Simulation summary

## TiO2/ZrO2 superlattice (rutile phase, (001) stacking), 2 and 1 cation planes in turn, stress-free, space group Cmcm, the ideal rutile cell's axes a ≤ b, single domain at 0 K and fixed strain
DFT-LDA results
remark: the same calculation in r2SCAN+rVV10 missed its lab check; the rutile cell can't hold a distortion that may lower it; undoped rutile TiO2 comes out much too soft
lowest principal static permittivity: 101
middle principal static permittivity: 215
highest principal static permittivity: 235

## Ruddlesden-Popper Ba3Ti2O7, stress-free, space group Fmm2, the ideal Ruddlesden-Popper cell's axes a ≤ b, single domain at 0 K and fixed strain
r2SCAN+rVV10 with PBEsol's Born charges and ε∞ results
remark: this method missed its lab check; functionals disagree over twofold along one direction; functionals disagree on how polar it is; the cell is polar, so this may be a frozen ferroelectric's response
lowest principal static permittivity: 27.6
middle principal static permittivity: 44.2
highest principal static permittivity: 70.6

## TiO2/GeO2 superlattice (rutile phase, (100) stacking), stress-free stack of alternating 3- and 1-cation-plane slabs, P2/m, ideal rutile coordinate system, evaluated for one domain at 0 K and constant strain
GGA-PBEsol results
remark: the same calculation in r2SCAN+rVV10 missed its lab check; undoped rutile TiO2 comes out much too soft
lowest principal static permittivity: 48.6
middle principal static permittivity: 79.7
highest principal static permittivity: 407

## CaTiO3 with the perovskite structure, (111) film at 0% biaxial strain, space group Pnma, pseudocubic axes a ≤ b ≤ c, single domain at 0 K and fixed strain
DFT-LDA results
remark: the same calculation in r2SCAN+rVV10 missed its lab check; functionals disagree over twofold along one direction; functionals disagree on whether it's polar; r2SCAN+rVV10 overestimates undoped CaTiO3's permittivity
lowest principal static permittivity: 145
middle principal static permittivity: 236
highest principal static permittivity: 350

## Ca-doped rock-salt MgO (4 Ca replacing Mg in 16 formula units), one SQS supercell relaxed to zero stress, P1 symmetry, a_pc ≤ b_pc ≤ c_pc, monodomain, fixed-strain response at T = 0 K
DFT-LDA results
remark: the same calculation in r2SCAN+rVV10 missed its lab check; r2SCAN+rVV10 misses the rise in permittivity seen in real (Be,Mg)O films
lowest principal static permittivity: 12.6
middle principal static permittivity: 13.7
highest principal static permittivity: 15.0

## perovskite SrTiO3 with 1 Hf for Ti in 4 formula units, (110) film clamped to the lattice of SrRuO3, space group P1, pseudocubic axes a ≤ b, single domain at 0 K and fixed strain
DFT-LDA results
remark: the same calculation in r2SCAN+rVV10 missed its lab check; a very soft mode makes the permittivity uncertain normal to the film; for one orientation of the dopants; the cell is polar, so this may be a frozen ferroelectric's response; omits the quantum motion that keeps real SrTiO3 non-polar
lowest principal static permittivity: 134
middle principal static permittivity: 183
highest principal static permittivity: 288

## perovskite SrTiO3 with 1 substitutional Sc_Ti and 1 interstitial H in 8 formula units, stress-free P1 cell, most stable ordering found, pseudocubic frame with a ≤ b ≤ c, single-domain state at 0 K, strain held fixed
GGA-PBEsol results
remark: the same calculation in r2SCAN+rVV10 missed its lab check; a very soft mode makes the permittivity uncertain along one axis; the cell is polar, so this may be a frozen ferroelectric's response; its symmetry isn't settled; omits the quantum motion that keeps real SrTiO3 non-polar
lowest principal static permittivity: 58.6
middle principal static permittivity: 142
highest principal static permittivity: 550

## Sr3Ti2O7 in the Ruddlesden-Popper structure with potassium on strontium sites and tantalum on titanium sites (2 K and 2 Ta in 2 formula units), lowest arrangement found, stress-free, space group C2, the ideal Ruddlesden-Popper cell's axes a ≤ b, single domain at 0 K and fixed strain
r2SCAN+rVV10 with PBEsol's Born charges and ε∞ results
remark: this method missed its lab check
lowest principal static permittivity: 14.8
middle principal static permittivity: 81.3
highest principal static permittivity: 83.2

## perovskite cell of 4 SrTiO3 units with co-substitution of 1 Sr by Na and 1 O by F, lowest-energy ordering found, stress-free Cm structure, pseudocubic setting with a ≤ b ≤ c, clamped single-domain response at 0 K
r2SCAN+rVV10 with PBEsol's Born charges and ε∞ results
remark: this method missed its lab check; functionals disagree over twofold along one direction; the cell is polar, so this may be a frozen ferroelectric's response; omits the quantum motion that keeps real SrTiO3 non-polar
lowest principal static permittivity: 53.0
middle principal static permittivity: 79.9
highest principal static permittivity: 190

## oxygen-deficient Mg-doped rutile TiO2 (1 Ti-site Mg and 1 O vacancy in 8 f.u.), MoO2-clamped (101) epitaxial film, most stable arrangement identified, space group P1, ideal rutile axis convention, fixed-strain monodomain values at 0 K
GGA-PBEsol results
remark: the same calculation in r2SCAN+rVV10 missed its lab check; for one orientation of the dopants; the cell is polar, so this may be a frozen ferroelectric's response; undoped rutile TiO2 comes out much too soft
lowest principal static permittivity: 62.1
middle principal static permittivity: 78.8
highest principal static permittivity: 206

## perovskite SrTiO3 with 2 Y for Sr and 2 Al for Ti in 8 formula units, one quasi-random cell, stress-free, space group P1, pseudocubic axes a ≤ b ≤ c, single domain at 0 K and fixed strain
DFT-LDA results
remark: the same calculation in r2SCAN+rVV10 missed its lab check; the cell is polar, so this may be a frozen ferroelectric's response; omits the quantum motion that keeps real SrTiO3 non-polar
lowest principal static permittivity: 57.1
middle principal static permittivity: 71.3
highest principal static permittivity: 81.1

## rutile-phase TiO2 containing 1 Al in place of Ti and 1 F in place of O per 16 formula units, single-domain Cm phase, lowest-energy configuration sampled, clamped at its stress-free lattice, 0 K, parent rutile axes ordered a ≤ b
DFT-LDA results
remark: the same calculation in r2SCAN+rVV10 missed its lab check; the cell is polar, so this may be a frozen ferroelectric's response; undoped rutile TiO2 comes out much too soft
lowest principal static permittivity: 115
middle principal static permittivity: 117
highest principal static permittivity: 245

## rutile TiO2 with 2 Sc for Ti and 1 O vacancy in 8 formula units, lowest arrangement found, (110) film at 0% biaxial strain, space group Imm2, the ideal rutile cell's axes a ≤ b, single domain at 0 K and fixed strain
DFT-LDA results
remark: the same calculation in r2SCAN+rVV10 missed its lab check; for one orientation of the dopants; undoped rutile TiO2 comes out much too soft
lowest principal static permittivity: 20.9
middle principal static permittivity: 39.0
highest principal static permittivity: 53.0

## oxygen-deficient La-doped rutile TiO2 (2 Ti-site La and 1 O vacancy in 8 f.u.), MoO2-clamped (101) epitaxial film, most stable arrangement identified, space group P1, ideal rutile axis convention, fixed-strain monodomain values at 0 K
DFT-LDA results
remark: the same calculation in r2SCAN+rVV10 missed its lab check; the rutile cell is probably only metastable; the rutile cell is partly reconstructed; for one orientation of the dopants; undoped rutile TiO2 comes out much too soft
lowest principal static permittivity: 14.7
middle principal static permittivity: 22.7
highest principal static permittivity: 28.2

## Ruddlesden-Popper phase Sr4Ti3O10, (001) film at +3% biaxial strain, space group Aea2, the ideal Ruddlesden-Popper cell's axes a ≤ b, single domain at 0 K and fixed strain
r2SCAN+rVV10 with PBEsol's Born charges and ε∞ results
remark: this method missed its lab check; the Ruddlesden-Popper cell can't hold tilts that may lower it; the cell is polar, so this may be a frozen ferroelectric's response
lowest principal static permittivity: 26.0
middle principal static permittivity: 38.9
highest principal static permittivity: 67.5

## anatase-phase TiO2 in which 1 Sc and 1 V replace Ti atoms in a cell of 16 formula units, stress-free P1 cell, most stable atomic arrangement found, axes from the ideal anatase lattice (a ≤ b), evaluated for a single domain at 0 K with strain clamped
DFT-LDA results
remark: the same calculation in r2SCAN+rVV10 missed its lab check; the cell is polar, so this may be a frozen ferroelectric's response
lowest principal static permittivity: 27.2
middle principal static permittivity: 48.0
highest principal static permittivity: 55.7

## TiO2 (rutile phase, 8-f.u. supercell, 1 Ti replaced with Ge), (001) film at +2% biaxial strain, space group P1, the ideal rutile cell's axes a ≤ b, single domain at 0 K and fixed strain
GGA-PBEsol results
remark: the same calculation in r2SCAN+rVV10 missed its lab check; functionals disagree on whether it's polar; the cell is polar, so this may be a frozen ferroelectric's response; undoped rutile TiO2 comes out much too soft
lowest principal static permittivity: 78.5
middle principal static permittivity: 222
highest principal static permittivity: 680

## perovskite cell of 8 SrTiO3 units with co-substitution of 2 Sr by La and 2 Ti by Al, one quasi-random cell, stress-free, space group Cm, pseudocubic axes a ≤ b ≤ c, single domain at 0 K and fixed strain
GGA-PBEsol results
remark: the same calculation in r2SCAN+rVV10 missed its lab check; functionals disagree on whether it's polar; the cell is polar, so this may be a frozen ferroelectric's response; omits the quantum motion that keeps real SrTiO3 non-polar
lowest principal static permittivity: 110
middle principal static permittivity: 166
highest principal static permittivity: 298

## perovskite cell of 8 CaTiO3 units with co-substitution of 1 Ti by Sc and 1 O by F, stress-free P1 cell, most stable ordering found, pseudocubic frame with a ≤ b ≤ c, single-domain state at 0 K, strain held fixed
r2SCAN+rVV10 with PBEsol's Born charges and ε∞ results
remark: this method missed its lab check; functionals disagree on how polar it is; the cell is polar, so this may be a frozen ferroelectric's response; r2SCAN+rVV10 overestimates undoped CaTiO3's permittivity
lowest principal static permittivity: 118
middle principal static permittivity: 137
highest principal static permittivity: 239

## rutile TiO2 with 1 Al for Ti and 1 F for O in 8 formula units, lowest arrangement found, (110) film clamped to the lattice of IrO2, space group Cm, the ideal rutile cell's axes a ≤ b, single domain at 0 K and fixed strain
DFT-LDA results
remark: the same calculation in r2SCAN+rVV10 missed its lab check; the cell is polar, so this may be a frozen ferroelectric's response; undoped rutile TiO2 comes out much too soft
lowest principal static permittivity: 48.4
middle principal static permittivity: 62.3
highest principal static permittivity: 84.1

## oxygen-deficient Y-doped rutile TiO2 (2 Ti-site Y and 1 O vacancy in 8 f.u.), MoO2-clamped (101) epitaxial film, most stable arrangement identified, space group P1, ideal rutile axis convention, fixed-strain monodomain values at 0 K
r2SCAN+rVV10 with PBEsol's Born charges and ε∞ results
remark: this method missed its lab check; undoped rutile TiO2 comes out much too soft
lowest principal static permittivity: 13.7
middle principal static permittivity: 42.9
highest principal static permittivity: 44.4

## NaTaO3 with the perovskite structure, (001) film at -3% biaxial strain, space group Pna21, pseudocubic axes a ≤ b, single domain at 0 K and fixed strain
GGA-PBEsol results
remark: the same calculation in r2SCAN+rVV10 missed its lab check; the cell is polar, so this may be a frozen ferroelectric's response; the soft mode is very sensitive to the pseudopotentials
lowest principal static permittivity: 53.3
middle principal static permittivity: 57.0
highest principal static permittivity: 92.1

## rock-salt MgO with 1 Be for Mg in 16 formula units, (111) film clamped to the lattice of TiN, space group Cm, pseudocubic axes a ≤ b ≤ c, single domain at 0 K and fixed strain
r2SCAN+rVV10 with PBEsol's Born charges and ε∞ results
remark: this method missed its lab check; r2SCAN+rVV10 misses the rise in permittivity seen in real (Be,Mg)O films
lowest principal static permittivity: 9.94
middle principal static permittivity: 10.1
highest principal static permittivity: 10.4

## Be-doped rock-salt MgO (4 Be replacing Mg in 16 formula units), one quasi-random cell, (111) film at -2% biaxial strain, space group P1, pseudocubic axes a ≤ b ≤ c, single domain at 0 K and fixed strain
GGA-PBEsol results
remark: the same calculation in r2SCAN+rVV10 missed its lab check; for one orientation of the dopants; r2SCAN+rVV10 misses the rise in permittivity seen in real (Be,Mg)O films
lowest principal static permittivity: 8.90
middle principal static permittivity: 10.6
highest principal static permittivity: 11.0

## GdScO3 with the perovskite structure, (001) film at +3% biaxial strain, space group Cc, pseudocubic axes a ≤ b, single domain at 0 K and fixed strain
GGA-PBEsol results
remark: not checked against measurements
lowest principal static permittivity: 18.5
middle principal static permittivity: 20.3
highest principal static permittivity: 22.4

## perovskite cell of 4 SrTiO3 units with co-substitution of 1 Sr by La and 1 Ti by Al, lowest-energy ordering identified, epitaxial (001) film strained biaxially by +3%, P1, axes a_pc ≤ b_pc, single-domain state at T = 0 K, strain held fixed
GGA-PBEsol results
remark: the same calculation in r2SCAN+rVV10 missed its lab check; for one orientation of the dopants; the cell is polar, so this may be a frozen ferroelectric's response; omits the quantum motion that keeps real SrTiO3 non-polar
lowest principal static permittivity: 45.7
middle principal static permittivity: 73.5
highest principal static permittivity: 89.5

## rutile-structured TiO2 with 1 aluminum substituted for titanium and 1 interstitially incorporated hydrogen per 8 formula units, pseudomorphic (110) film on RuO2, lowest-energy arrangement identified, space group P1, parent rutile axes, a ≤ b, single-domain constant-strain response at 0 K
DFT-LDA results
remark: the same calculation in r2SCAN+rVV10 missed its lab check; the cell is polar, so this may be a frozen ferroelectric's response; undoped rutile TiO2 comes out much too soft
lowest principal static permittivity: 56.9
middle principal static permittivity: 117
highest principal static permittivity: 187

## a (111) superlattice of perovskite SrTiO3 and SrSnO3, 3 and 1 cation planes in turn, stress-free, space group C2/m, pseudocubic axes a ≤ b ≤ c, single domain at 0 K and fixed strain
GGA-PBEsol results
remark: the same calculation in r2SCAN+rVV10 missed its lab check; its symmetry isn't settled; omits the quantum motion that keeps real SrTiO3 non-polar
lowest principal static permittivity: 62.5
middle principal static permittivity: 138
highest principal static permittivity: 253

## SrTiO3 with the perovskite structure, (111) film at +2% biaxial strain, space group Cc, pseudocubic axes a ≤ b ≤ c, single domain at 0 K and fixed strain
GGA-PBEsol results
remark: the same calculation in r2SCAN+rVV10 missed its lab check; functionals disagree over twofold along one direction; functionals give different space groups; the cell is polar, so this may be a frozen ferroelectric's response; omits the quantum motion that keeps real SrTiO3 non-polar
lowest principal static permittivity: 74.5
middle principal static permittivity: 94.9
highest principal static permittivity: 232

## rutile-structured TiO2 with 1 barium substituted for titanium and 2 interstitially incorporated hydrogen per 16 formula units, stress-free P1 phase, most stable arrangement tested, ideal rutile frame with a ≤ b, single-domain state at fixed strain and 0 K
DFT-LDA results
remark: the same calculation in r2SCAN+rVV10 missed its lab check; the rutile cell is partly reconstructed; the rutile cell can't hold a distortion that may lower it; the cell is polar, so this may be a frozen ferroelectric's response; undoped rutile TiO2 comes out much too soft
lowest principal static permittivity: 54.1
middle principal static permittivity: 114
highest principal static permittivity: 211

## perovskite-phase SrTiO3 with Hf occupying 1 of the Ti sites in 4 formula units, (111) film at +2% biaxial strain, space group P1, pseudocubic axes a ≤ b ≤ c, single domain at 0 K and fixed strain
DFT-LDA results
remark: the same calculation in r2SCAN+rVV10 missed its lab check; for one orientation of the dopants; the cell is polar, so this may be a frozen ferroelectric's response; omits the quantum motion that keeps real SrTiO3 non-polar
lowest principal static permittivity: 47.2
middle principal static permittivity: 87.6
highest principal static permittivity: 117

## rutile-phase TiO2 containing 1 Sc in place of Ti and 1 Cl in place of O per 8 formula units, single-domain Cm phase, lowest-energy configuration sampled, clamped at its stress-free lattice, 0 K, parent rutile axes ordered a ≤ b
DFT-LDA results
remark: the same calculation in r2SCAN+rVV10 missed its lab check; the cell is polar, so this may be a frozen ferroelectric's response; undoped rutile TiO2 comes out much too soft
lowest principal static permittivity: 33.7
middle principal static permittivity: 60.5
highest principal static permittivity: 149